Computed values

Crystal, Case, Functional, Shortest bond from adsorbate F to surface Hf [Å], Largest change in S-F bond length on adsorption [Å]
SF₆ adsorbed on the clean m-HfO₂(-111) surface, "adsorbed as the whole molecule, 0.76 per square nanometre", r²SCAN+rVV10, 2.63, 0.028